formula & space group & case & expt. & functional & remark & result \\
\hline
MgCo6Ge6 & P6/mmm & - & - & rSCAN & doubtful: it includes the strain energy of another functional's geometry & enthalpy of formation -0.1 eV per atom \\
LiLaVO₄ & P4/nmm, no. 129 & (100)-layered antiferromagnetic order & - & r2SCAN+rVV10 & - & maximum local spin moment 0.706 μ_B; energy relative to the ferromagnetically initialized configuration 1.14 meV per V atom \\
Ti₃CN₂ & Immm, no. 71 & +2.4% biaxial (010) strain at constant perpendicular cell length & - & DFT (PBEsol) & - & calculated band gap 0.0 eV \\
CuC2N2S2 & - & sheet & - & PW91 & - & average DOS within approximately ±0.2 eV of the Fermi level 0.230 states/eV per atom \\
Nb₄GeC₃ & P4̄3m, no. 215 & - & - & PET-OMat-S (machine-learned potential) & without LO-TO splitting & maximum zone-center phonon frequency (no LO-TO splitting) 601 cm^-1 \\
GaScAlN₃ & I4mm, no. 107 & - & - & PET-OMat-S (machine-learned potential) & without LO-TO splitting & maximum zone-center phonon frequency (no LO-TO splitting) 698 cm^-1 \\
SiSbAsO₇ & P6₃, no. 173 & +1.6% isotropic strain within the (112̄0) plane & - & DFT (PBE) & - & strain perpendicular to the (112̄0) plane -0.857 % \\
GdYN₂ & P6̄m2, no. 187 & under an applied pressure of 15 GPa & - & PET-OMat-S (machine-learned potential) & - & min. optical phonon freq. at Γ (imag. as negative) 151.6 cm^-1 \\
MnBiTe3 & C2/m & - & - & DFT (LDA) & - & maximum local spin moment 3.316 μ_B \\
Li₃SbO₄ (lithium orthoantimonate) & I4/mmm, no. 139 & - & - & SevenNet-0 (machine-learned potential) & without LO-TO splitting & maximum zone-center phonon frequency (no LO-TO splitting) 649 cm^-1 \\
HfTi2VSi4 & Pmm2 & - & - & DFT (r2SCAN) & - & lattice parameter a 3.568 Å; b-axis length 7.410 Å; lattice constant c 4.590 Å; volumetric mass density 5.986 g/cm³; average nearest-neighbor distance 2.558 Å; smallest first-neighbour distance of titanium 2.511 Å \\
W₂Mo & Cmme, no. 67 & +1.2% isotropic strain within the (001) plane & - & DFT (r2SCAN) & - & average DOS within approximately ±0.2 eV of the Fermi level 0.447 states/eV per atom; strain energy Es 7.253 meV atom⁻¹; average in-plane stress (tensile positive) 6.180 GPa \\
cubic BaSnO3 & Pm-3m & started as Amm2 & density = 7.238 g/cm³, a = 4.116 Å (cubic) & DFT (PBEsol) & - & volumetric mass density 7.140 g/cm³; average nearest-neighbor distance 2.239 Å; lattice parameter a 4.135 Å; minimum nearest-neighbour distance for Sn 2.067 Å \\
Zn₂SnGeO₆ & R3, no. 146 & +3% biaxial (101̄0) strain at constant perpendicular cell length & - & revPBE+D3(BJ) & - & calculated smallest valence-to-conduction band gap at the same k-point 0.799 eV \\
Cu₃NbS₂O₂ & Cmm2, no. 35 & - & - & DFT (PBEsol) & - & min. optical phonon freq. at Γ (imag. as negative) -107.7 cm^-1 \\
CsI (caesium iodide) & Fm3̄m, no. 225 & - & a = 7.66 Å (β, rock-salt); CsI (Pm-3m): density = 4.52 g/cm³ (single crystal, 293 K) & DFT (PBEsol) & - & lattice parameter a 7.644 Å; volumetric mass density 3.863 g/cm³; average nearest-neighbor distance 3.822 Å; smallest first-neighbour distance of cesium 3.822 Å; maximum first-shell Cs–neighbour separation r_max 3.822 Å \\
Li₄CuCoO₄ & P2/m, no. 10 & -0.5% isotropic strain within the (001) plane & - & DFT (PBE) & - & magnetization M 0.2 μB per atom \\
Ta₄WNbC₆ & P3m1, no. 156 & - & - & PET-OMAD-S (machine-learned potential) & - & bulk modulus B0 309 GPa \\
AlInN₂ & P4/nmm, no. 129 & - & - & DFT (r2SCAN) & - & atomic volume 11 A^3/atom \\
Ni3Cd3AlAs & Pmm2 & at 5 GPa & - & DFT (PBE) & - & atomic volume 15 A^3/atom \\
InGaO₃ & Cm, no. 8 & -2.4% isotropic strain within the (010) plane & - & DFT (PBEsol) & - & strain energy Es 10.76 meV atom⁻¹; average in-plane stress (tensile positive) -6.054 GPa \\
Hf6FeTeS & P-6 & - & - & PET-OMat-S (machine-learned potential) & - & bulk modulus B0 118 GPa \\
LaLuAl2O6 & Fm-3m & - & - & SevenNet-l3i5 (machine-learned potential) & - & polycrystalline longitudinal sound velocity 6.995 km/s; polycrystalline shear wave velocity 4.028 km/s; Debye temperature from elastic constants 607.6 K \\
CdSn₄S₅ & I4/mmm, no. 139 & - & - & DFT (PBEsol) & - & enthalpy of formation -0.5 eV per atom \\